With MACE-MPA-0 (machine-learned potential), we obtain for Mo$_3$SnSe$_8$ (R$\bar{3}$) a lowest optical phonon at the zone centre (negative if imaginary) of 36.03 cm⁻¹.
With HISS, we obtain for Cd$_2$YAsO$_6$ (R3) a lowest optical phonon at the zone centre (negative if imaginary) of 86.11 cm⁻¹.
Calculations on Hg$_2$Cd$_4$S$_3$TeSe$_2$ (Cm) with r²SCAN yield a lowest optical phonon at the zone centre (negative if imaginary) of 21.93 cm⁻¹.
With HSE, we obtain for Sr$_2$SiO$_4$ (P2$_1$/m) a lowest optical phonon at the zone centre (negative if imaginary) of -33.17 cm⁻¹.
Calculations on Au$_2$Na$_2$Se$_3$S (Amm2) with r²SCAN yield a lowest optical phonon at the zone centre (negative if imaginary) of -28.48 cm⁻¹.
Calculations on Al$_2$B (P$\bar{3}$m1) with r²SCAN yield a lowest optical phonon at the zone centre (negative if imaginary) of 113.5 cm⁻¹.
Calculations on SnSi$_4$Ge$_5$ (R3m) with r²SCAN yield a lowest optical phonon at the zone centre (negative if imaginary) of 46.09 cm⁻¹.
Calculations on GaGdO$_3$ (R$\bar{3}$c) (lattice fixed to that of GdAlO$_3$) with HSE yield a lowest optical phonon at the zone centre (negative if imaginary) of -59.58 cm⁻¹.
Calculations on Ba2Sc2O5 (P4/mmm) with r²SCAN yield a lowest optical phonon at the zone centre (negative if imaginary) of 77.75 cm⁻¹.
Calculations on Ga$_2$MgO$_4$ (Cmcm) with r²SCAN yield a lowest optical phonon at the zone centre (negative if imaginary) of 55.57 cm⁻¹.
Calculations on AlInS$_2$ (C2/c) with GGA-PBEsol yield a lowest optical phonon at the zone centre (negative if imaginary) of 25.58 cm⁻¹.
With PET-MAD-S 1.6 (machine-learned potential), we obtain for Ag$_2$MgSc$_3$ (P4/mmm) a lowest optical phonon at the zone centre (negative if imaginary) of 73.48 cm⁻¹.